Computed values

electron-impact cracking of HfF4(AsH3) gas to HfF4⁺ + AsH3 + 2e⁻ / B2GP-PLYP-D3(BJ)//ωB97X-D3(BJ) (remark: not checked against measurements) / thermochemical onset at 0 K: 14.68 eV
gas-phase dissociative ionization e⁻ + AlCl2(OPh) → AlCl(OPh)⁺ + Cl + 2 e⁻ / B2GP-PLYP-D3(BJ)//ωB97X-D3(BJ) (remark: not checked against measurements) / thermochemical onset at 0 K: 12.34 eV
amorphous phase of In-Ga-Zn-O with 2:1:1 cation stoichiometry, Zn atom (bonded to 4 O; 3.47 Å from the defect) at interstitial H (charge -1; as a hydroxyl; nearest metals Zn at 2.5 Å, Zn at 2.6 Å, In at 2.6 Å, In at 2.8 Å and Ga at 2.8 Å) / DFT (r2SCAN) (remark: such values missed their lab check; a learned potential made the glass; metals trap two of the electrons, and in HSE06 such forms are almost never as stable as charge +1; includes a lasting rearrangement of the glass; the sign means little, as η is near 1) / ⁶⁷Zn quadrupolar coupling constant C_Q: -27.2 MHz / electric field gradient asymmetry parameter: 0.98
interstitial N at the coincidence interface of C54 TiSi2(001) with two sheets of graphene, one solute atom per 0.59 nm², matched at 1:4 surface cells, rotated by 0.1°, graphene strained by -2.8% and -3.4%, with a the shortest axis and c the longest / r2SCAN+rVV10 (remark: not checked against measurements; an idealized interface, with no sites tried inside the graphene; may not be fully relaxed) / free-surface segregation energy from an interstitial site in bulk TiSi2 (negative if bound) (solute on the graphene fracture surface): 3.88 eV
Sn3Sr (R-3m, no. 166), r2SCAN lattice parameters and atomic positions / PBEsol + Boltzmann transport with a constant relaxation time (remark: the same calculation in r2SCAN missed its lab check on Hall coefficients for a constant mean free path) / normal Hall coefficient at 295 K (low field along a, negative for n-type conduction): 6.06 ×10⁻¹⁰ m³/C / low-field ordinary RH (295 K, H ∥ c): 7.83 ×10⁻¹⁰ m³/C / low-field ordinary Hall constant at 295 K, averaged over field directions (positive if hole-like): 6.65 ×10⁻¹⁰ m³/C
α-cristobalite SiO2(101) surface with 4.9 single silanol groups per nm², surface O atom (bonded to H and Si, and to Hf of the adsorbate; level with the adsorbate-free surface's top heavy atom) beside the adsorbed product of the step O-Hf(OMe)3* + H2S → O-Hf(OMe)2(SH)* + MeOH (earlier: Hf(OMe)4 monomer binds at O-H and loses OMe as MeOH), coverage = 0.61/nm2 / r2SCAN+rVV10 (remark: the product may have lower forms) / oxygen–hydrogen bond length: 0.97 Å / oxygen–silicon bond length: 1.67 Å / interatomic distance of the O-Hf bond (substrate to adsorbate): 2.41 Å
gaseous RhCp(C2H4), name: (cyclopentadienyl)(ethylene)rhodium / ωB97M-V without VV10//ωB97X-D3(BJ) (remark: not checked against measurements) / mean electronic polarisability at zero frequency: 16.8 Å^3
fully strained (unrelaxed in-plane) epitaxial Ta layer on Rh(110), θ = 2 ML / r2SCAN+rVV10 (remark: the slab's magnetism may be an artefact) / Φ: 4.23 eV / minimum first-layer–substrate Rh distance: 2.70 Å / Bader charge per atom in the first layer: 0.70 e / abs(μ_spin) per atom (Hirshfeld, top layer): 0.36 μB / surface d-band center vs. EF, top layer: 1.03 eV